Computed values

Cu₉NiPt₂ [#164], (0001) slab, 12.5-Å-thick slab
functional: HSE06
remark: doubtful: the k-mesh, or the interpolation on it, may be too coarse
workfunction: 4.73 eV

CuAu₄ [#139], (110) slab, 8.1-Å-thick slab
functional: r2SCAN+D4
workfunction: 4.99 eV

AuY₅Te₄, film with its surfaces parallel to the (001) planes, slab thickness of about 9 Å, indexed in the ordered cell, Y atoms nearest the surface replaced with In
functional: r2SCAN
workfunction: 4.04 eV

Al₄Nb₂La [#139], (100) slab, 3.5-Å-thick slab
functional: HSE03
workfunction: 4.36 eV

Pb5S2Se3 [Immm], (001) surface, 10.6 Å film
functional: PBEsol
workfunction: 4.24 eV

PdAu4Ag3, (100) film, about 10 Å thick ({110} on the underlying tetragonal axes)
functional: HSE06
workfunction: 4.71 eV

Ru₆V₅Si [#65], (010) slab, 6.3-Å-thick slab
functional: PBEsol
workfunction: 4.94 eV

SnNb₂ [#139], (001) slab, 9.1-Å-thick slab
functional: PBEsol
workfunction: 3.72 eV

MoAs (molybdenum monoarsenide) [#187], (112̄0) slab, 8.3-Å-thick slab
functional: LDA
workfunction: 4.79 eV

Co₄FeGe, film with its surfaces parallel to the (100) planes, ~15 Å thick, indexed on the ordered crystal's axes
functional: PBEsol
workfunction: 4.44 eV

Mo₃N₂ [#166], (101̄1) slab, 4.9-Å-thick slab
functional: r2SCAN
workfunction: 4.49 eV

Pt₃SrBa₃ [#148], (112̄0) slab, 9.3-Å-thick slab
functional: PBEsol
workfunction: 2.47 eV

Rh₂CaGe₂ [#129], (100) slab, 6.3-Å-thick slab
functional: r2SCAN
workfunction: 3.92 eV

Pt₂ZrSr, film with its surfaces parallel to the (110) planes, slab thickness of about 10 Å, indexed in the ordered cell, Sr atoms nearest the surface replaced with Ba
functional: HSE06
workfunction: 2.63 eV

PtNb2Se6 [C2/m], sheet, 1 layer
functional: rVV10
workfunction: 5.22 eV

W₂TaS₃Se₃ [#8], atomically thin sheet, 1L
functional: r2SCAN
remark: doubtful
workfunction: 5.33 eV